First-principles data

[r²SCAN + SOC] Ba₃Mg₂Cu₂P₄ (space group P-3m1), hole-type charge carriers (remark: The undoped crystal's own electrons and holes change the coefficient by 10 μV/K or more up to 10¹⁸ per cm³ at 300 K, up to 10¹⁹ at 600 K and up to 10²⁰ at 900 K, and the second set's often at heavier doping and lower temperature too. Those values hang on the gap, and on giving electrons and holes the same relaxation time. r2SCAN usually makes a gap too narrow. HSE06 gives these bands a gap of 0.72 eV): thermopower S with 1e+18 carriers/cm³ at 300 K = 408 μV/K, thermopower S with 1e+19 carriers/cm³ at 300 K = 256 μV/K, thermopower S with 1e+20 carriers/cm³ at 300 K = 89 μV/K, thermopower S with 1e+21 carriers/cm³ at 300 K = 32 μV/K
[r²SCAN + SOC] LaPdScSe₃ (space group P2₁/m), electrons as charge carriers (remark: The undoped crystal's own electrons and holes change the coefficient by 10 μV/K or more up to 10²⁰ per cm³ at 300 K, up to 10²⁰ at 600 K and up to 10²⁰ at 900 K, and the second set's often at heavier doping and lower temperature too. Those values hang on the overlap, and on giving electrons and holes the same relaxation time. r2SCAN can close a real gap. HSE06 gives these bands a gap of 0.21 eV): thermopower S with 1e+18 carriers/cm³ at 300 K = -20 μV/K, thermopower S with 1e+19 carriers/cm³ at 300 K = -33 μV/K, thermopower S with 1e+20 carriers/cm³ at 300 K = -73 μV/K, thermopower S with 1e+21 carriers/cm³ at 300 K = -23 μV/K
[HSE06 + SOC] NaNbO₂ (space group P6₃/mmc), electrons as charge carriers: thermopower S with 1e+18 carriers/cm³ at 300 K = -684 μV/K, thermopower S with 1e+19 carriers/cm³ at 300 K = -486 μV/K, thermopower S with 1e+20 carriers/cm³ at 300 K = -291 μV/K, thermopower S with 1e+21 carriers/cm³ at 300 K = -126 μV/K
[r²SCAN + SOC] SrLaAuTe₂Se (space group Cmcm), hole-type charge carriers (remark: The undoped crystal's own electrons and holes change the coefficient by 10 μV/K or more up to 10¹⁸ per cm³ at 900 K, and the second set's often at heavier doping and lower temperature too. Those values hang on the gap, and on giving electrons and holes the same relaxation time. r2SCAN usually makes a gap too narrow. HSE06 gives these bands a gap of 1.34 eV): thermopower S with 1e+18 carriers/cm³ at 300 K = 423 μV/K, thermopower S with 1e+19 carriers/cm³ at 300 K = 240 μV/K, thermopower S with 1e+20 carriers/cm³ at 300 K = 114 μV/K, thermopower S with 1e+21 carriers/cm³ at 300 K = 32 μV/K